Calculated properties

Task: estimate the LAK on r2SCAN geometries result for an H atom (neighbours Ga at 1.56 Å (which has 3 O); nearest O at 2.45 and 2.49 Å) at an O vacancy holding two H (charge +1; as one H on metal and a hydroxyl; the missing O was bonded to 1 In and 2 Ga; nearest metals Ga at 2.0 Å, Ga at 2.2 Å, In at 2.3 Å, Zn at 2.9 Å and Zn at 3.0 Å) in a-InGaZnO4 (remark: not checked against measurements; a learned potential made the glass; it may ionize in a larger cell; this form is never the stable one in HSE06).
Answer: ¹H Fermi contact hyperfine coupling 29.4 MHz, principal value of A(¹H) with the smallest magnitude 25.0 MHz, ¹H HFCC (intermediate-magnitude principal component) 26.2 MHz and principal ¹H hyperfine coupling constant of greatest magnitude 37.0 MHz